DFT results

Formula & Symmetry & Method & Result \\
\hline
monoclinic CuNb2O6 & P21/c & HSE06, on the structure from r²SCAN+U & electronic permittivity 4.97 \\
tetragonal NaHoF$_{4}$ & I4$_{1}$/a, tetragonal & r²SCAN0 & electronic permittivity 2.07; lowest optical vibration at Γ 14 cm⁻¹; highest vibration at Γ, with the longitudinal shift 491 cm⁻¹ \\